First-principles data

La4InGa3 (R-3m, #166) / r2SCAN meta-GGA / mean interband ε2 from 800 to 2500 nm 38
CoTeSe (P3m1, #156) / r2SCAN+rVV10 / mean interband ε2 from 800 to 2500 nm 24
Ti2RhIr (Cmcm) / r2SCAN meta-GGA / mean interband ε2 from 800 to 2500 nm 38
SmNiGe (Pnma, #62) / r2SCAN meta-GGA / mean interband ε2 from 800 to 2500 nm 21
Fe3Al4 (I4/mmm, #139) / r2SCAN meta-GGA / mean interband ε2 from 800 to 2500 nm 18
TaNb2Sb (P42/mmc, #131) / r2SCAN meta-GGA / mean interband ε2 from 800 to 2500 nm 47
Sc8As4S3 (C2/m, #12) / r2SCAN meta-GGA / mean interband ε2 from 800 to 2500 nm 18
Sc4AuSnN (Cmcm, #63) / r2SCAN meta-GGA / mean interband ε2 from 800 to 2500 nm 23
CaYZn (I4mm) / r2SCAN meta-GGA / mean interband ε2 from 800 to 2500 nm 37
LuNiSn (Pnma, #62) / r2SCAN meta-GGA / mean interband ε2 from 800 to 2500 nm 21
ErRuGe (Pnma) / r2SCAN meta-GGA / mean interband ε2 from 800 to 2500 nm 26
LaNiRuAs2 (P4/nmm, #129) / r2SCAN meta-GGA / mean interband ε2 from 800 to 2500 nm 25
Ba4IrAuI2 (P2/m, #10) / r2SCAN+rVV10 / mean interband ε2 from 800 to 2500 nm 3.8
HfNiP (P-6m2) / r2SCAN meta-GGA / mean interband ε2 from 800 to 2500 nm 9.9
LaScNi2P2 (P-3m1) / r2SCAN meta-GGA / mean interband ε2 from 800 to 2500 nm 21
TiRh2Pd (P4/mmm) / r2SCAN meta-GGA / mean interband ε2 from 800 to 2500 nm 37